First-principles data

compound	symmetry	case	method	remark	result
LaNbO$_{4}$	Cmmm, orthorhombic	-	r2SCAN	-	reciprocal of the direction-averaged inverse hole effective mass 1.315 m_e
MgV$_{2}$O$_{6}$	C2/m, monoclinic	at 10 GPa	GLLB-SC	-	reciprocal of the direction-averaged inverse hole effective mass 2.804 m_e
MgCdZnO3	Cm	at 8 GPa	PBEsol	doubtful	reciprocal of the direction-averaged inverse hole effective mass 0.556 m_e
AlIn$_{2}$GaO$_{6}$	R3, rhombohedral	-	PBE	-	reciprocal of the direction-averaged inverse hole effective mass 1.739 m_e; Voigt–Reuss–Hill shear modulus 78.72 GPa; VRH-averaged elastic modulus E 203.3 GPa; elastic constant C$_{11}$ 320.2 GPa; elastic constant C$_{12}$ 142.9 GPa
HfTiCl$_{8}$	P2, monoclinic	-	LDA	doubtful	reciprocal of the direction-averaged inverse hole effective mass 1.889 m_e
CdSn$_{5}$S$_{6}$	Pm, monoclinic	-0.75% biaxial strain in the (010) plane	r2SCAN+rVV10	-	reciprocal of the direction-averaged inverse hole effective mass 0.302 m_e; ΔE vs. the undeformed cell 0.519 meV per atom; direction-averaged in-plane stress σ$_{ip}$ (positive for tension) -0.470 GPa
LiAsO$_{3}$	R-3c, rhombohedral	-	GLLB-SC	doubtful	reciprocal of the direction-averaged inverse hole effective mass 1.821 m_e
Pb2ScNbO6	P4/mmm	-	PBEsol	doubtful	reciprocal of the direction-averaged inverse hole effective mass 0.458 m_e
GeC5	P3m1	+1.2% biaxial strain in the (0001) plane	GFN1-xTB (tight binding)	-	reciprocal of the direction-averaged inverse hole effective mass 0.745 m_e; ΔE vs. the undeformed cell 4.892 meV per atom; direction-averaged in-plane stress σ$_{ip}$ (positive for tension) 8.422 GPa
Sc2YInO6	R3	-	GLLB-SC	doubtful	reciprocal of the direction-averaged inverse hole effective mass 2.385 m_e
LuGaAl$_{2}$O$_{6}$	Cm, monoclinic	-	r2SCAN	doubtful	reciprocal of the direction-averaged inverse hole effective mass 2.478 m_e
KYHf$_{2}$O$_{6}$	Fm-3m, cubic	-	PBE	doubtful	reciprocal of the direction-averaged inverse hole effective mass 1.327 m_e
Cd$_{3}$F$_{2}$Br$_{2}$Cl$_{2}$	Fmmm, orthorhombic	-	LDA	doubtful	reciprocal of the direction-averaged inverse hole effective mass 0.662 m_e
In$_{2}$Ga$_{3}$AlP$_{6}$	P3m1, trigonal	-	PBE	-	reciprocal of the direction-averaged inverse hole effective mass 0.247 m_e
PbCaTi$_{2}$O$_{6}$	I-42m, tetragonal	-	r2SCAN	doubtful	reciprocal of the direction-averaged inverse hole effective mass 1.091 m_e
Hf$_{4}$TiSnSi$_{2}$O$_{16}$	P-4m2, tetragonal	-	LDA	-	reciprocal of the direction-averaged inverse hole effective mass 7.569 m_e